DFT results

Calculations on interstitial H near the interface of SiO₂ on the polar faces of Al₀.₂₅Ga₀.₇₅N (z = 4.8 Å into the Al₀.₂₅Ga₀.₇₅N from interface 2, Al₀.₂₅Ga₀.₇₅N N face (0001̄) against SiO₂, coordination 1 N (q = +1) and 3 Al (q = -1)) with r2SCAN meta-GGA (remark: one site in one model; shallow levels aren't counted) yield an energetically favoured charge state with E_F at the top of the Al₀.₂₅Ga₀.₇₅N valence band of 1 e and a thermodynamically stable charge state at E_F = E_CBM in Al₀.₂₅Ga₀.₇₅N of -1 e.